Relaxed structures from a DFT study of interstitial Zn in Al7BN8 (Cm)

They can include metastable forms and reference structures, such as a clean host or a free molecule. Learned potentials proposed many of the starting structures, and made any amorphous part.

A periodic cell (Al42B6N48Zn), relaxed in DD-RSH-CAM with forces of up to 0.15 eV/Å left:
97
Lattice="9.7657 0 0.0055 4.8829 -9.1373 0.0027 -0.0177 0 -10.5579" pbc="T T T"
Al 4.99 -0.021 -10.55
Al 4.988 -6.101 -10.484
Al 9.748 -6.104 -10.515
Al 4.854 -3.056 -10.509
N 7.991 -3.063 -10.514
Al 9.865 -3.057 -10.509
N 12.865 -6.098 -10.449
N 5.503 -7.675 -9.683
Al 7.353 -7.668 -9.67
Al 12.242 -7.683 -9.695
Al 2.462 -1.473 -9.653
N 10.353 -7.623 -9.625
Al 2.48 -4.57 -9.6
N 5.449 -4.553 -9.581
N 10.365 -4.595 -9.596
Al 7.319 -4.544 -9.629
Al 7.351 -1.572 -9.642
N 5.473 -1.546 -9.623
N 10.349 -1.502 -9.626
N 12.927 -7.874 -7.996
Al 5.014 -7.702 -7.9
Al 9.715 -7.692 -7.869
Al 9.779 -1.533 -7.859
N 7.846 -7.811 -7.814
Al 9.712 -4.548 -7.849
N 7.837 -4.435 -7.794
N 7.903 -1.716 -7.797
Al 4.952 -1.513 -7.847
N 3.021 -1.338 -7.805
Al 5.026 -4.566 -7.717
N 3.086 -4.434 -7.729
Zn 12.091 -6.325 -7.124
N 5.576 -6.202 -7.032
Al 7.411 -6.135 -6.974
N 10.142 -6.12 -7.013
N 5.764 -2.983 -7.018
B 7.326 -3.038 -7.023
N 10.346 -3.046 -6.987
Al 2.364 -2.863 -7.033
N 0.827 -0.061 -6.996
Al 7.367 -0.108 -6.992
B 2.425 -0.005 -7.024
N 5.527 -0.003 -6.985
B 3.499 -4.588 -6.12
N 7.854 -3.045 -5.374
N 2.974 -0.03 -5.383
Al 4.994 -9.128 -5.25
Al 4.97 -5.978 -5.282
N 3.049 -3.189 -5.305
Al 5.037 -3.176 -5.301
Al 9.72 -3.045 -5.257
Al 4.876 -0.015 -5.266
N 12.869 -9.114 -5.246
N 7.923 -6.107 -5.197
Al 9.773 -6.106 -5.217
N 12.802 -5.899 -5.181
N 5.459 -7.578 -4.352
Al 2.487 -1.573 -4.365
N 5.44 -1.552 -4.375
N 10.377 -1.558 -4.354
Al 7.331 -1.497 -4.37
Al 7.328 -7.605 -4.336
N 10.382 -7.63 -4.346
Al 12.27 -7.613 -4.322
Al 7.398 -4.592 -4.298
N 10.287 -4.553 -4.298
N 5.574 -4.57 -4.222
Al 12.116 -4.509 -4.131
Al 4.952 -7.621 -2.569
Al 9.834 -7.613 -2.563
Al 4.946 -1.568 -2.583
Al 9.825 -1.527 -2.578
N 12.798 -7.733 -2.49
N 7.913 -7.498 -2.501
Al 4.968 -4.561 -2.511
Al 9.79 -4.597 -2.501
N 3.024 -1.686 -2.528
N 7.902 -1.414 -2.534
N 7.911 -4.712 -2.449
N 3.023 -4.421 -2.409
N 5.696 -6.103 -1.686
B 7.328 -6.092 -1.676
N 10.424 -6.108 -1.678
B 2.445 -3.056 -1.664
N 10.577 -3.054 -1.705
N 5.532 -3.042 -1.661
Al 7.367 -3.048 -1.675
N 0.655 -0.017 -1.737
Al 2.491 -0.016 -1.715
N 5.697 -0.022 -1.75
B 7.33 -0.039 -1.723
Al 12.26 -6.106 -1.628
N 7.853 -0.051 -0.187
N 7.868 -6.098 -0.092
N 2.968 -3.036 -0.087
N 3.136 -0.017 0.001
Al 9.754 -0.019 -0.021

A periodic cell (Al42B6N48Zn, charge -1, net moment 1 μB), relaxed in DD-RSH-CAM with forces of up to 0.21 eV/Å left:
97
Lattice="9.7657 0 0.0055 4.8829 -9.1373 0.0027 -0.0177 0 -10.5579" pbc="T T T"
N 7.971 -9.105 -10.512
Al 9.853 -9.12 -10.511
Al 14.613 -9.128 -10.539
Al 4.965 -6.117 -10.547
N 12.835 -6.071 -10.506
Al 4.899 -3.042 -10.543
N 7.999 -3.017 -10.516
Al 9.905 -3.019 -10.5
Al 9.857 -6.07 -10.357
N 8.041 -6.014 -10.122
N 5.478 -7.628 -9.619
N 10.409 -7.626 -9.573
Al 12.266 -7.581 -9.595
Al 2.527 -4.554 -9.606
N 5.478 -4.557 -9.63
N 10.44 -4.515 -9.564
Al 2.486 -1.469 -9.615
N 5.487 -1.534 -9.628
Al 7.367 -1.503 -9.612
N 10.369 -1.475 -9.606
Al 7.369 -7.627 -9.549
Al 7.36 -4.456 -9.475
Al 4.956 -7.596 -7.832
Al 9.812 -7.631 -7.816
N 12.805 -7.466 -7.762
N 3.039 -4.684 -7.763
Al 4.944 -4.575 -7.832
Al 9.837 -4.522 -7.806
N 7.911 -1.601 -7.793
Al 4.943 -1.506 -7.843
Al 9.82 -1.524 -7.834
N 3.029 -1.396 -7.789
N 7.895 -7.774 -7.72
N 7.911 -4.356 -7.697
B 7.327 -9.134 -6.959
Al 12.245 -9.125 -6.963
N 5.551 -6.082 -6.979
N 10.581 -6.088 -7.009
B 12.221 -6.091 -6.98
Al 2.483 -3.026 -6.954
N 5.684 -3.034 -7.011
N 0.802 -0.001 -7.003
N 5.524 0 -6.965
Al 7.391 -6.056 -6.949
B 7.33 -3.045 -6.922
N 10.411 -3.016 -6.945
N 12.747 -6.106 -5.408
N 7.798 -3.026 -5.419
N 2.935 -0.019 -5.41
Al 9.714 -9.134 -5.255
Al 4.87 -6.1 -5.266
Al 9.889 -6.084 -5.251
Al 0.074 -0.042 -5.268
N 8.028 -6.077 -5.24
Al 9.687 -3.068 -5.23
N 3.142 -3.015 -5.246
Al 5.019 -3.03 -5.249
N 7.967 -0.004 -5.24
N 5.393 -7.641 -4.381
Al 7.29 -7.587 -4.42
Al 12.197 -7.644 -4.377
N 10.485 -4.556 -4.426
Al 2.556 -4.538 -4.411
N 10.33 -7.629 -4.342
N 5.44 -4.578 -4.347
Al 2.456 -1.556 -4.339
N 10.333 -1.565 -4.324
N 5.463 -1.484 -4.334
Al 7.342 -1.499 -4.35
Al 7.361 -4.659 -4.177
N 8.375 -3.78 -2.831
Al 10.102 -4.371 -2.655
Al 4.762 -7.759 -2.62
N 7.808 -7.741 -2.633
Al 9.731 -7.595 -2.575
Al 4.897 -4.594 -2.58
Al 9.73 -1.583 -2.562
Al 4.934 -1.531 -2.562
N 12.648 -7.702 -2.516
B 6.844 -6.421 -2.472
N 2.981 -4.444 -2.51
N 3.046 -1.689 -2.487
N 7.821 -1.169 -2.482
B 12.138 -9.051 -1.755
N 5.417 -6.255 -1.812
N 10.512 -9.101 -1.709
Al 12.2 -6.069 -1.674
N 10.271 -6.014 -1.673
N 5.559 -3.073 -1.719
B 2.491 -2.978 -1.666
Al 7.38 -2.776 -1.698
N 0.582 -0.057 -1.717
Al 2.422 -0.091 -1.683
N 10.708 -2.961 -1.644
Zn 8.062 -5.3 -1.447
N 12.736 -9.096 -0.082
N 3.041 -3.014 -0.085

A periodic cell (Al42B6N48Zn, charge -3, net moment 1 μB), relaxed in DD-RSH-CAM with forces of up to 0.20 eV/Å left:
97
Lattice="9.7657 0 0.0055 4.8829 -9.1373 0.0027 -0.0177 0 -10.5579" pbc="T T T"
N 7.982 -9.109 -10.504
Al 9.872 -9.124 -10.522
Al 14.592 -9.127 -10.53
N 12.83 -6.094 -10.485
Al 4.919 -3.036 -10.548
N 8.007 -3.006 -10.508
Al 9.91 -3.023 -10.503
Al 9.922 -6.081 -10.319
N 8.126 -6.026 -9.967
N 10.445 -7.654 -9.563
Al 12.314 -7.663 -9.561
N 5.497 -7.611 -9.64
Al 2.545 -4.556 -9.596
N 5.489 -4.558 -9.634
N 10.465 -4.501 -9.553
Al 2.491 -1.476 -9.611
N 5.504 -1.531 -9.632
N 10.378 -1.484 -9.613
Al 7.404 -1.439 -9.588
Al 7.381 -7.639 -9.526
Al 7.373 -4.442 -9.452
Al 4.916 -7.62 -7.852
Al 9.822 -7.626 -7.816
N 3.04 -4.645 -7.757
Al 4.94 -4.58 -7.829
Al 9.82 -4.515 -7.802
Al 4.952 -1.51 -7.847
Al 9.779 -1.509 -7.843
N 3.036 -1.397 -7.789
N 7.899 -7.802 -7.71
N 12.783 -7.353 -7.707
N 7.902 -4.369 -7.683
N 7.873 -1.736 -7.735
Al 12.272 -9.131 -7.053
N 10.414 -9.136 -6.97
N 5.549 -6.098 -6.994
Al 7.393 -6.074 -6.962
N 10.575 -6.068 -7.011
B 12.222 -6.06 -6.971
N 5.656 -3.045 -7.014
N 0.809 -0.004 -7.005
B 7.33 -9.12 -6.944
B 7.342 -3.05 -6.917
Al 2.465 -3.005 -6.949
N 10.391 -3.006 -6.936
N 7.81 -9.133 -5.396
N 12.74 -6.078 -5.396
N 7.774 -3.045 -5.413
Al 9.707 -9.115 -5.263
Al 4.857 -6.1 -5.275
N 8.051 -6.08 -5.278
Al 9.894 -6.079 -5.257
Al 5.001 -3.02 -5.262
Al 0.062 -0.052 -5.283
N 7.955 -0.017 -5.291
Al 9.653 -3.085 -5.203
N 3.12 -2.991 -5.241
N 5.361 -7.656 -4.406
N 10.349 -7.623 -4.352
Al 12.214 -7.649 -4.409
Al 7.26 -7.506 -4.355
N 5.387 -4.563 -4.371
N 10.492 -4.563 -4.412
Al 2.558 -4.52 -4.396
Al 7.335 -1.514 -4.378
N 10.328 -1.565 -4.33
Al 2.446 -1.527 -4.338
N 5.449 -1.474 -4.348
Al 7.321 -4.752 -4.122
N 8.387 -3.767 -2.871
Al 4.768 -7.742 -2.637
N 7.865 -7.748 -2.622
N 12.648 -7.704 -2.554
Al 9.752 -7.6 -2.58
Al 4.883 -4.583 -2.596
Al 10.067 -4.395 -2.641
Al 9.721 -1.586 -2.572
Al 4.933 -1.525 -2.574
B 6.848 -6.308 -2.527
N 2.974 -4.424 -2.493
N 3.042 -1.685 -2.485
N 7.816 -1.191 -2.52
B 12.158 -9.07 -1.774
N 5.352 -6.222 -1.834
N 10.509 -9.11 -1.727
Al 12.225 -6.083 -1.673
N 5.555 -3.066 -1.73
B 2.488 -2.988 -1.676
Al 7.39 -2.813 -1.711
Al 2.432 -0.07 -1.683
N 0.586 -0.05 -1.721
N 10.291 -6.027 -1.648
N 10.704 -2.969 -1.647
Zn 8.027 -5.406 -1.298
N 12.719 -9.094 -0.236
N 3.058 -3.017 -0.083
Al 4.979 -6.108 -0.008

A periodic cell (Al42B6N48Zn, charge -4), relaxed in DD-RSH-CAM with forces of up to 0.15 eV/Å left:
97
Lattice="9.7657 0 0.0055 4.8829 -9.1373 0.0027 -0.0177 0 -10.5579" pbc="T T T"
N 8.009 -9.135 -10.53
Al 9.928 -9.117 -10.525
Al 4.955 -6.092 -10.515
Al 9.752 -6.1 -10.547
N 12.844 -6.115 -10.483
N 7.921 -2.989 -10.486
Al 9.71 -0.007 -10.523
Al 5.049 -3.025 -10.308
N 3.248 -3.011 -9.966
N 5.495 -7.629 -9.65
N 10.376 -1.536 -9.655
Al 7.37 -7.605 -9.634
N 10.385 -7.58 -9.621
N 5.546 -4.617 -9.571
N 10.359 -4.58 -9.633
Al 7.398 -4.537 -9.592
N 5.582 -1.447 -9.564
Al 12.312 -7.716 -9.53
Al 2.489 -4.628 -9.518
Al 2.478 -1.429 -9.474
Al 7.468 -1.353 -9.513
Al 4.845 -7.65 -7.874
Al 9.724 -1.489 -7.866
N 7.922 -7.69 -7.834
Al 9.835 -7.611 -7.846
Al 4.896 -4.611 -7.82
N 7.909 -4.501 -7.763
Al 9.814 -4.542 -7.834
Al 4.962 -1.487 -7.814
N 12.73 -7.273 -7.67
N 2.986 -4.689 -7.694
N 7.858 -1.864 -7.661
N 3.024 -1.294 -7.701
Al 12.297 -9.115 -7.147
N 5.685 -9.129 -7.024
N 10.418 -9.112 -6.967
N 5.492 -6.127 -6.972
Al 7.334 -6.13 -6.977
N 10.513 -6.061 -6.994
N 5.654 -3.092 -7.012
B 7.326 -3.111 -6.971
Al 2.484 -2.984 -6.961
N 10.406 -3.012 -6.997
B 12.217 -6.028 -6.925
B 2.44 -0.015 -6.932
N 7.79 -9.095 -5.473
N 12.668 -6.041 -5.356
N 7.833 -3.12 -5.385
Al 4.986 -9.116 -5.289
N 12.879 -9.099 -5.333
Al 4.795 -6.088 -5.26
Al 9.8 -6.135 -5.279
Al 4.98 -3.057 -5.267
Al 9.714 -3.058 -5.284
N 3.136 -3.03 -5.267
Al 4.778 -0.038 -5.258
N 7.926 -6.124 -5.236
N 5.584 -1.527 -4.46
Al 7.417 -1.493 -4.486
N 10.308 -7.658 -4.357
Al 7.33 -7.639 -4.354
Al 12.198 -7.634 -4.41
Al 7.3 -4.625 -4.364
N 10.223 -4.604 -4.393
N 10.259 -1.519 -4.381
N 5.447 -7.584 -4.345
N 5.438 -4.593 -4.336
Al 12.124 -4.462 -4.324
Al 2.402 -1.74 -4.107
N 3.466 -0.718 -2.935
Al 5.154 -1.341 -2.693
N 12.782 -7.767 -2.572
Al 9.707 -7.675 -2.593
Al 4.909 -7.635 -2.576
N 2.971 -4.703 -2.594
Al 9.636 -4.693 -2.629
Al 4.849 -4.563 -2.567
Al 9.72 -1.531 -2.609
N 7.819 -1.412 -2.597
N 7.803 -7.289 -2.472
N 7.744 -4.678 -2.499
B 1.914 -3.23 -2.506
B 12.233 -9.067 -1.752
B 7.254 -6.029 -1.756
N 10.204 -3.168 -1.828
N 10.662 -9.055 -1.707
Al 7.364 -8.955 -1.717
Al 12.195 -6.195 -1.674
N 5.622 -6.072 -1.711
N 10.344 -6.143 -1.732
N 5.374 -2.967 -1.66
Al 7.319 -2.998 -1.676
N 0.646 -0.033 -1.73
Zn 3.177 -2.426 -1.3
N 12.77 -9.115 -0.32
N 7.872 -6.054 -0.091
Al 9.833 -3.062 -0.001

A periodic cell (Al42B6N48Zn, charge -2), relaxed in HSE06 with forces of up to 0.14 eV/Å left:
97
Lattice="9.7657 0 0.0055 4.8829 -9.1373 0.0027 -0.0177 0 -10.5579" pbc="T T T"
N 7.976 -9.11 -10.508
Al 9.86 -9.124 -10.515
N 12.832 -6.071 -10.5
N 8.007 -3.028 -10.524
Al 9.908 -3.02 -10.507
Al 9.91 -6.076 -10.313
N 8.115 -6.039 -9.949
N 10.439 -7.653 -9.562
N 5.484 -7.624 -9.631
Al 12.29 -7.594 -9.589
N 5.482 -4.559 -9.64
Al 2.544 -4.544 -9.599
N 10.462 -4.496 -9.554
Al 2.495 -1.481 -9.613
N 5.496 -1.539 -9.638
Al 7.38 -1.495 -9.634
N 10.381 -1.474 -9.612
Al 7.372 -7.654 -9.521
Al 7.361 -4.448 -9.469
Al 4.943 -1.505 -7.851
Al 4.958 -7.598 -7.835
Al 9.804 -7.631 -7.816
N 12.812 -7.459 -7.755
N 3.043 -4.683 -7.758
Al 4.943 -4.572 -7.838
Al 9.823 -4.517 -7.805
N 7.92 -1.559 -7.833
Al 9.816 -1.522 -7.836
N 3.034 -1.413 -7.792
N 7.888 -7.808 -7.702
N 7.898 -4.327 -7.692
N 10.399 -9.136 -6.957
Al 12.242 -9.125 -6.967
N 5.557 -6.08 -6.993
Al 7.4 -6.057 -6.973
N 10.586 -6.087 -7.023
B 12.225 -6.09 -6.984
N 5.674 -3.03 -7.026
N 0.801 0.001 -7.007
B 7.324 -9.112 -6.931
B 7.315 -3.065 -6.911
Al 2.469 -3.024 -6.95
N 10.394 -3.016 -6.929
N 7.772 -3.003 -5.46
N 7.8 -9.134 -5.397
N 12.741 -6.105 -5.422
Al 4.86 -6.098 -5.279
N 8.056 -6.074 -5.286
Al 9.902 -6.084 -5.26
Al 5.015 -3.013 -5.262
Al 0.068 -0.052 -5.274
Al 9.697 -9.117 -5.247
Al 9.642 -3.09 -5.196
N 3.135 -2.995 -5.247
N 7.96 -0.016 -5.242
N 5.368 -7.645 -4.401
Al 12.212 -7.647 -4.382
Al 7.267 -7.507 -4.359
N 5.391 -4.564 -4.376
N 10.5 -4.569 -4.423
Al 2.566 -4.528 -4.411
N 10.35 -7.623 -4.342
N 10.328 -1.568 -4.33
Al 2.446 -1.536 -4.339
N 5.456 -1.472 -4.335
Al 7.342 -1.524 -4.345
Al 7.311 -4.78 -4.111
N 8.384 -3.735 -2.939
Al 10.055 -4.394 -2.655
Al 4.775 -7.741 -2.635
N 7.873 -7.749 -2.624
Al 9.751 -7.597 -2.574
Al 4.876 -4.581 -2.599
Al 9.714 -1.591 -2.573
Al 4.935 -1.527 -2.564
N 12.647 -7.709 -2.514
B 6.845 -6.276 -2.521
N 2.968 -4.426 -2.504
N 3.041 -1.691 -2.485
N 7.813 -1.181 -2.47
B 12.142 -9.059 -1.764
N 5.375 -6.217 -1.833
N 10.523 -9.103 -1.708
Al 12.208 -6.064 -1.676
N 5.551 -3.074 -1.73
B 2.481 -2.986 -1.691
N 10.696 -2.97 -1.652
Al 7.386 -2.849 -1.721
N 0.589 -0.051 -1.731
Al 2.435 -0.074 -1.69
N 10.274 -6.019 -1.643
Zn 8.043 -5.455 -1.293
N 12.753 -9.094 -0.089
N 3.043 -3.016 -0.09
Al 14.641 -9.132 0.009
Al 4.984 -6.108 -0.009
Al 4.918 -3.042 0.003

A periodic cell (Al42B6N48Zn, charge -2), relaxed in DD-RSH-CAM with forces of up to 0.13 eV/Å left:
97
Lattice="9.7657 0 0.0055 4.8829 -9.1373 0.0027 -0.0177 0 -10.5579" pbc="T T T"
Al 4.862 -9.13 -10.554
N 7.979 -9.108 -10.507
Al 9.863 -9.125 -10.515
N 12.829 -6.072 -10.5
N 8.01 -3.033 -10.526
Al 9.914 -3.019 -10.505
Al 9.914 -6.077 -10.304
N 8.123 -6.038 -9.948
N 10.44 -7.654 -9.561
N 5.487 -7.621 -9.63
Al 12.289 -7.596 -9.591
N 5.485 -4.559 -9.638
Al 2.542 -4.545 -9.601
N 10.462 -4.496 -9.552
Al 2.496 -1.478 -9.615
N 5.498 -1.539 -9.637
Al 7.381 -1.499 -9.634
N 10.382 -1.474 -9.612
Al 7.377 -7.649 -9.521
Al 7.365 -4.455 -9.467
Al 4.946 -1.507 -7.851
Al 4.96 -7.596 -7.836
Al 9.806 -7.633 -7.815
N 12.813 -7.462 -7.758
N 3.045 -4.68 -7.761
Al 4.944 -4.572 -7.836
Al 9.824 -4.517 -7.805
N 7.923 -1.555 -7.837
Al 9.818 -1.518 -7.838
N 3.037 -1.416 -7.795
N 7.889 -7.804 -7.702
N 7.898 -4.331 -7.69
N 5.681 -9.134 -7.003
Al 12.241 -9.126 -6.97
N 5.556 -6.079 -6.991
Al 7.398 -6.058 -6.962
N 10.584 -6.087 -7.021
B 12.225 -6.09 -6.982
Al 2.47 -3.022 -6.952
N 5.673 -3.031 -7.021
N 5.517 0 -6.963
B 7.325 -9.106 -6.93
B 7.319 -3.069 -6.906
N 10.395 -3.014 -6.935
N 7.779 -2.996 -5.459
N 7.802 -9.135 -5.398
N 12.743 -6.104 -5.42
Al 9.697 -9.117 -5.25
Al 4.86 -6.098 -5.277
N 8.052 -6.076 -5.276
Al 9.898 -6.084 -5.258
Al 5.009 -3.013 -5.26
Al 0.066 -0.05 -5.274
Al 9.648 -3.086 -5.205
N 3.131 -2.997 -5.249
N 7.958 -0.013 -5.246
N 5.364 -7.647 -4.402
Al 12.208 -7.648 -4.384
Al 7.262 -7.508 -4.352
N 5.39 -4.562 -4.374
N 10.496 -4.566 -4.426
Al 2.559 -4.528 -4.416
Al 7.337 -1.518 -4.354
N 10.348 -7.623 -4.343
N 10.325 -1.567 -4.33
Al 2.443 -1.537 -4.343
N 5.452 -1.472 -4.336
Al 7.31 -4.781 -4.102
N 8.381 -3.755 -2.919
Al 10.062 -4.386 -2.659
N 7.875 -7.757 -2.627
Al 4.769 -7.739 -2.636
Al 9.751 -7.601 -2.574
Al 4.87 -4.58 -2.6
Al 9.721 -1.583 -2.572
Al 4.932 -1.528 -2.565
N 12.643 -7.713 -2.517
B 6.825 -6.282 -2.511
N 2.962 -4.429 -2.508
N 3.039 -1.69 -2.487
N 7.816 -1.187 -2.474
B 12.144 -9.067 -1.771
N 5.351 -6.216 -1.832
N 10.524 -9.106 -1.709
Al 12.208 -6.067 -1.676
N 5.549 -3.072 -1.731
B 2.479 -2.984 -1.691
N 10.696 -2.967 -1.653
Al 7.384 -2.845 -1.722
Al 2.436 -0.073 -1.69
N 0.59 -0.046 -1.731
N 10.269 -6.015 -1.643
Zn 8.072 -5.447 -1.307
N 12.76 -9.097 -0.084
N 3.049 -3.016 -0.086
Al 4.982 -6.108 -0.007
Al 4.921 -3.042 0.003
